- zinc hafnium oxide ZnHfO3 [#148]: DFT-r2SCAN crystallographic density Dx 8.41 g/cm³, energy relative to the most stable decomposition products 114 meV atom⁻¹, atomization energy per atom 6.09 eV per atom
- copper mercury tin selenide Cu2Hg2SnSe5 [#9]: r2SCAN+rVV10 crystallographic density Dx 6.88 g/cm³, energy relative to the most stable decomposition products 17 meV atom⁻¹, atomization energy per atom 2.97 eV per atom, DOS at the Fermi level 0.01 per eV per atom
- anatase-type ZrO2: DFT-r2SCAN crystallographic density Dx 4.75 g/cm³, energy relative to the most stable decomposition products 48 meV atom⁻¹, atomization energy per atom 7.48 eV per atom [measured: ZrO2 (phase not stated): density = 6.1 g/cm³ (structural zirconia ceramic), cohesive energy = 7.7 eV per atom (heat of atomization, solid oxide)]
- cobalt manganese oxide CoMn2O5 [#4]: r2SCAN+U crystallographic density Dx 5.01 g/cm³, energy relative to the most stable decomposition products 13 meV atom⁻¹
- calcium gallium tin nitride Ca2GaSnN3 [#129]: DFT-r2SCAN crystallographic density Dx 4.74 g/cm³, energy relative to the most stable decomposition products 237 meV atom⁻¹, atomization energy per atom 4.06 eV per atom
- BiAuO(SO4) [#2]: r2SCAN+rVV10 crystallographic density Dx 6.82 g/cm³, energy relative to the most stable decomposition products 151 meV atom⁻¹, atomization energy per atom 4.08 eV per atom
- barium strontium oxide Ba3SrO3 [#221]: DFT-r2SCAN crystallographic density Dx 5.58 g/cm³, energy relative to the most stable decomposition products 135 meV atom⁻¹, atomization energy per atom 4.65 eV per atom, DOS at the Fermi level 0.30 per eV per atom
- bismuth gallium oxide BiGaO3 [#57]: r2SCAN+U+rVV10 crystallographic density Dx 7.62 g/cm³
- Y3O5 [C2]: DFT-r2SCAN crystallographic density Dx 4.79 g/cm³, energy relative to the most stable decomposition products 94 meV atom⁻¹, atomization energy per atom 6.86 eV per atom
- bismuth iridium oxide Bi2IrO7 [#2]: r2SCAN+rVV10 crystallographic density Dx 9.48 g/cm³, energy relative to the most stable decomposition products 95 meV atom⁻¹, atomization energy per atom 4.19 eV per atom, DOS at the Fermi level 0.06 per eV per atom
- yttrium germanide Y7Ge [#62]: DFT-r2SCAN crystallographic density Dx 4.56 g/cm³, energy relative to the most stable decomposition products 61 meV atom⁻¹, atomization energy per atom 4.34 eV per atom, DOS at the Fermi level 0.75 per eV per atom
- Bi2O3 [P-421c]: DFT-r2SCAN crystallographic density Dx 8.88 g/cm³, energy relative to the most stable decomposition products 10 meV atom⁻¹, atomization energy per atom 3.86 eV per atom [measured: density = 9.17 g/cm³ (β, metastable phase); Bi2O3 (monoclinic, P21/c): cohesive energy = 3.573 eV per atom (0 K)]
- lithium manganese selenide LiMnSe2 [#58]: DFT-r2SCAN crystallographic density Dx 4.77 g/cm³, energy relative to the most stable decomposition products -6 meV atom⁻¹, atomization energy per atom 3.50 eV per atom
- iron chromium telluride FeCrTe5 [#58]: r2SCAN+rVV10 crystallographic density Dx 7.17 g/cm³, energy relative to the most stable decomposition products 30 meV atom⁻¹, atomization energy per atom 3.21 eV per atom
- strontium hafnium sulfide Sr2HfS4 [#122]: r2SCAN+rVV10 crystallographic density Dx 5.18 g/cm³, energy relative to the most stable decomposition products 209 meV atom⁻¹, atomization energy per atom 5.29 eV per atom
- Li3Ni2As2Cl [I4/mmm]: DFT-r2SCAN crystallographic density Dx 4.28 g/cm³, energy relative to the most stable decomposition products 68 meV atom⁻¹, atomization energy per atom 3.51 eV per atom, DOS at the Fermi level 0.57 per eV per atom